Within PBEsol+D3, Ca6Si2SO [C2/m] is found to have a ΔH_f of -1.38 eV atom⁻¹.
Within r2SCAN meta-GGA, MgAg2SiSSe3 [Cm] is found to have a ΔH_f of -0.64 eV atom⁻¹.
Within HSE06 hybrid DFT, Ga5N3As2 [C2] is found to have a ΔH_f of -0.31 eV atom⁻¹.
HfZr2ZnO [Cmc21] was studied in DFT (PBEsol), where its ΔH_f equals -1.26 eV atom⁻¹.
Within DFT (PBEsol), Ba3In2Bi4 [C2/m] is found to have a ΔH_f of -0.67 eV atom⁻¹.
Within r2SCAN+rVV10, In4Sb2Te9 [C2/m] (remark: doubtful: it includes the strain energy of another functional's geometry) is found to have a ΔH_f of -0.30 eV atom⁻¹.
CaY2O4 [Fd-3m] was studied in SevenNet-0 (machine-learned potential), where its ΔH_f equals -3.38 eV atom⁻¹.
Within optB88-vdW, Pb2CdTe3 [P-3m1] (remark: doubtful: it includes the strain energy of another functional's geometry) is found to have a ΔH_f of -0.38 eV atom⁻¹.